| Formula | Space group | Functional | Result |
|---|---|---|---|
| Tm3Ni13B2 | P6/mmm | r²SCAN | Tm 5d orbital occupancy per atom 2.3; occupied Tm 5d band centre relative to EF -3.00 eV; Ni 3d orbital occupancy per atom 8.8; occupied Ni 3d band centre relative to EF -2.11 eV; B 2p orbital occupancy per atom 2.7; occupied B 2p band centre relative to EF -4.58 eV |
| PuC10O2N2H10Cl4 | P-1 | r2SCAN+rVV10 | N 2p orbital occupancy per atom 3.4; DOS-weighted average of E − E_VBM over occupied N 2p states -7.01 eV; H 1s orbital occupancy per atom 0.6; DOS-weighted average of E − E_VBM over occupied H 1s states -6.40 eV; Pu 6d orbital occupancy per atom 1.6; DOS-weighted average of E − E_VBM over occupied Pu 6d states -3.08 eV |
| MnNi5 | Amm2 | r²SCAN | Mn 3d orbital occupancy per atom 5.7; occupied Mn 3d band centre relative to EF -2.62 eV; Ni 3d orbital occupancy per atom 8.8; occupied Ni 3d band centre relative to EF -2.27 eV |
| Ba3SrMg8 | R3m | r²SCAN | Ba 5p orbital occupancy per atom 6.0; occupied Ba 5p band centre relative to EF -14.11 eV |
| La2Au4ZnAl3 | P-4m2 | r²SCAN | La 5d orbital occupancy per atom 2.2; occupied La 5d band centre relative to EF -2.29 eV; La 4f orbital occupancy per atom 0.2; occupied La 4f band centre relative to EF -1.91 eV; Au 5d orbital occupancy per atom 9.6; occupied Au 5d band centre relative to EF -5.25 eV |
| C19H14Cl3N2ORh | P-1 | r2SCAN+rVV10 | N 2p orbital occupancy per atom 3.5; DOS-weighted average of E − E_VBM over occupied N 2p states -4.51 eV; H 1s orbital occupancy per atom 0.7; DOS-weighted average of E − E_VBM over occupied H 1s states -5.99 eV; Rh 4d orbital occupancy per atom 7.9; DOS-weighted average of E − E_VBM over occupied Rh 4d states -1.64 eV |
| TlCr3S5 | C2/m | r²SCAN | Tl 6s orbital occupancy per atom 1.8; DOS-weighted average of E − E_VBM over occupied Tl 6s states -4.95 eV; Tl 6p orbital occupancy per atom 0.9; Cr 3d orbital occupancy per atom 4.7; DOS-weighted average of E − E_VBM over occupied Cr 3d states -2.55 eV; S 3p orbital occupancy per atom 4.7 |
| Ca2Ag6Al3 | R-3c | r²SCAN | Ag 4d orbital occupancy per atom 9.8; occupied Ag 4d band centre relative to EF -5.27 eV; Al 3p orbital occupancy per atom 2.8; occupied Al 3p band centre relative to EF -2.92 eV |
| Y2CuIn3 | P3m1 | r²SCAN | Y 4d orbital occupancy per atom 2.1; occupied Y 4d band centre relative to EF -2.20 eV; Cu 3d orbital occupancy per atom 9.7; occupied Cu 3d band centre relative to EF -3.02 eV; In 5s orbital occupancy per atom 1.1; occupied In 5s band centre relative to EF -6.23 eV |
| PbSn5Br12 | C2/m | r2SCAN+rVV10 | Br 4p orbital occupancy per atom 5.3; DOS-weighted average of E − E_VBM over occupied Br 4p states -2.31 eV |
| luzonite-type InGa3P4 | P-43m | r²SCAN | In 5s orbital occupancy per atom 1.0; DOS-weighted average of E − E_VBM over occupied In 5s states -6.08 eV; In 5p orbital occupancy per atom 1.7; Ga 4s orbital occupancy per atom 1.0; DOS-weighted average of E − E_VBM over occupied Ga 4s states -7.16 eV; Ga 4p orbital occupancy per atom 1.8 |
| MgCd2S3 | Imm2 | r²SCAN | Cd 4d orbital occupancy per atom 10; DOS-weighted average of E − E_VBM over occupied Cd 4d states -7.33 eV; S 3p orbital occupancy per atom 5.3; DOS-weighted average of E − E_VBM over occupied S 3p states -1.78 eV |
| Bi2(SeO3)3 | P2_1/c | r²SCAN | Bi 6s orbital occupancy per atom 1.9; DOS-weighted average of E − E_VBM over occupied Bi 6s states -7.95 eV; Bi 6p orbital occupancy per atom 1.3; DOS-weighted average of E − E_VBM over occupied Bi 6p states -3.82 eV; Se 4p orbital occupancy per atom 2.1; DOS-weighted average of E − E_VBM over occupied Se 4p states -4.74 eV |
| Ba3ScAl2O8 | C2/m | r²SCAN | Ba 5p orbital occupancy per atom 5.9; DOS-weighted average of E − E_VBM over occupied Ba 5p states -10.41 eV; Sc 3d orbital occupancy per atom 1.2; DOS-weighted average of E − E_VBM over occupied Sc 3d states -2.24 eV; Al 3p orbital occupancy per atom 0.7; DOS-weighted average of E − E_VBM over occupied Al 3p states -2.57 eV |
| Y2ZnGa2 | P4/mbm | r²SCAN | Ga 4p orbital occupancy per atom 2.5; occupied Ga 4p band centre relative to EF -2.17 eV |
| Sr2PdAl3 | R-3m | r²SCAN | Pd 4d orbital occupancy per atom 9.4; occupied Pd 4d band centre relative to EF -3.02 eV; Al 3p orbital occupancy per atom 2.6; occupied Al 3p band centre relative to EF -2.38 eV |
| Ag5PTe2S4 | Amm2 | r²SCAN | Ag 4d orbital occupancy per atom 9.9; occupied Ag 4d band centre relative to EF -3.93 eV; P 3p orbital occupancy per atom 2.8; Te 5s orbital occupancy per atom 1.9; occupied Te 5s band centre relative to EF -11.30 eV; Te 5p orbital occupancy per atom 4.5 |
| LiTlUTe3 | Cmcm | r2SCAN+rVV10 | Te 5s orbital occupancy per atom 1.7; DOS-weighted average of E − E_VBM over occupied Te 5s states -10.33 eV; Te 5p orbital occupancy per atom 4.4; DOS-weighted average of E − E_VBM over occupied Te 5p states -1.87 eV |
| Hf2PdZnGe2 | Pmc2_1 | r²SCAN | Ge 4s orbital occupancy per atom 1.3; occupied Ge 4s band centre relative to EF -9.82 eV; Ge 4p orbital occupancy per atom 3.3; occupied Ge 4p band centre relative to EF -3.81 eV |
| huntite-type NdGa3(BO3)4 | - | r²SCAN | B 2p orbital occupancy per atom 1.0; DOS-weighted average of E − E_VBM over occupied B 2p states -4.55 eV; O 2p orbital occupancy per atom 4.9; DOS-weighted average of E − E_VBM over occupied O 2p states -2.90 eV |
| Pd9Cu2Sn | P4/mmm | r²SCAN | Pd 4d orbital occupancy per atom 9.3; occupied Pd 4d band centre relative to EF -2.68 eV; Cu 3d orbital occupancy per atom 9.8; occupied Cu 3d band centre relative to EF -2.11 eV; Sn 5s orbital occupancy per atom 1.3; occupied Sn 5s band centre relative to EF -8.04 eV |
| La3Rh2PtIn3 | P-62m | r²SCAN | Pt 5d orbital occupancy per atom 8.9; occupied Pt 5d band centre relative to EF -3.33 eV; In 5s orbital occupancy per atom 1.1; occupied In 5s band centre relative to EF -5.66 eV; In 5p orbital occupancy per atom 2.0; occupied In 5p band centre relative to EF -2.44 eV |
| Pb5Zr3Ti2O15 | Cmm2 | r²SCAN | Pb 6s orbital occupancy per atom 1.8; DOS-weighted average of E − E_VBM over occupied Pb 6s states -5.69 eV; Pb 6p orbital occupancy per atom 0.9; DOS-weighted average of E − E_VBM over occupied Pb 6p states -3.20 eV; Zr 4d orbital occupancy per atom 1.8; DOS-weighted average of E − E_VBM over occupied Zr 4d states -3.44 eV |
| K2ReF6 | P-3m1 | r²SCAN | K 3p orbital occupancy per atom 6.0; DOS-weighted average of E − E_VBM over occupied K 3p states -12.74 eV; Re 5d orbital occupancy per atom 4.4; DOS-weighted average of E − E_VBM over occupied Re 5d states -3.47 eV; F 2p orbital occupancy per atom 5.6; DOS-weighted average of E − E_VBM over occupied F 2p states -5.03 eV |